DFT results

We ran r2SCAN+U on LuMn$_2$O$_5$ in Pbam and found that its net magnetic moment is 0.0 μB/atom.